DFT results

PBEsol run on c-boron monoarsenide(110) surface, 6.8 Å film finished: ionization energy = 5.3 eV
PBEsol run on GaAl2P3(11-20) surface [#156], 5.8 Å film finished: ionization energy = 5.6 eV
HSE06@PBE run on CdS (cadmium monosulfide), (11-20)-cut slab, about 8 Å thick, with Te for the outermost S finished: ionization energy = 6.2 eV
TPSS run on BiSbSeTe2(010) surface [#8], 6.4 Å film finished: ionization energy = 4.6 eV
LDA run on AlBN2(11-20) surface [#156], 4.3 Å film finished: ionization energy = 5.2 eV
PBEsol run on CuGaSSe(010) surface [#9], 3.8 Å film finished: ionization energy = 5.7 eV
PBE+D3(BJ) run on ordered Mg0.25Zn0.75S(100) surface [#31], 5.7 Å film finished: ionization energy = 6.0 eV
LDA run on SrMgF4 (strontium magnesium tetrafluoride) [#36], (010) surface plane, 22.1 Å film finished: ionization energy = 8.0 eV
HSE06 run on NbSe2Br2 [#2], nanosheet, 2 layers finished: ionization energy = 5.8 eV
BLYP run on CaZrNP(11-20) surface [#160], 7.1 Å film finished: ionization energy = 3.1 eV
PBEsol+D3 run on epsilon-gallium monotelluride, nanosheet, 3 layers finished: ionization energy = 4.7 eV; vs experiment: GaTe (C2/m): ionisation energy = 4.95 eV
PBE+D3(BJ) run on CuPt-ordered GaP0.5As0.5(11-20) surface, 4.0 Å film finished: ionization energy = 5.4 eV
HSE06@PBE run on lonsdaleite (C) [P63/mmc], (0001) surface, 6.2 Å film, hydrogen-capped finished: ionization energy = 4.1 eV
SCAN run on Sc4S3Se3, sheet finished: ionization energy = 6.9 eV
LDA run on Ga2S3 (digallium trisulfide) [#44], (100) surface plane, 7.3 Å film finished: ionization energy = 6.5 eV
LDA run on GaAlAs2, (11-20) film, about 8 Å thick ({110} on the underlying cubic axes), with P for the outermost As finished: ionization energy = 5.6 eV
HSE06 run on monoclinic aluminum orthoniobate(100) surface, 11.7 Å film finished: ionization energy = 8.8 eV
PBE run on H-LaBO3 [P21/m], (010) surface, 10.3 Å film finished: ionization energy = 6.4 eV
HSE06@PBE run on MgO (magnesium monoxide), (001) surface plane, 10.4 Å film finished: ionization energy = 6.5 eV; vs experiment: MgO (Fm-3m): ionisation energy = 9.1 eV (UPS)
PBE run on Ga3As2Sb(100) surface [#119], 4.2 Å film finished: ionization energy = 4.9 eV
optB88-vdW run on WSSe [#164], nanosheet, 2 layers finished: ionization energy = 5.8 eV
r2SCAN run on In5P2AsSb2 [R3m], (11-20) surface, 6.5 Å film finished: ionization energy = 5.1 eV
PBE run on Y2ScInN4(11-20) surface [#166], 5.0 Å film finished: ionization energy = 3.3 eV
PBE run on BaSeS(010) surface [#9], 7.4 Å film finished: ionization energy = 3.8 eV